Computed values

crystal	space group	method	result
La2Mg5Y	I4/mmm	r²SCAN	La 5d electron count per atom (filled states) 2.8; normalized first moment of the occupied La 5d projected density of states about E_F -1.08 eV; La 4f electron count per atom (filled states) 0.1; normalized first moment of the occupied La 4f projected density of states about E_F -0.59 eV; Y 4d electron count per atom (filled states) 2.9; normalized first moment of the occupied Y 4d projected density of states about E_F -1.12 eV
Bi4CaIn3	C2/m	r2SCAN+rVV10	normalized first moment of the occupied Bi 6p projected density of states about E_F -2.67 eV
PSb2Sc3	Fddd	r²SCAN	ω_p 2.67 eV; root-mean-square Fermi velocity 6.23 ×10⁵ m/s; resistivity–mean free path product (ρλ) 44.3 ×10⁻¹⁶ Ω m²; lowest Drude plasma frequency 2.60 eV; ω_p,max 2.77 eV; product of resistivity and electron mean free path along the most favourable axis 41.3 ×10⁻¹⁶ Ω m²
AgGaZn	C2/m	r²SCAN	unscreened Drude plasma frequency ħω_p 7.43 eV; minimum Drude plasma frequency over polarization directions 6.95 eV; lowest volume plasmon energy E_p 11.56 eV; plasmonic quality factor −ε_1/ε_2 at 633 nm 0.96; solar absorptance at zero transmittance 21 %; T_vis of a 10 nm film 20 %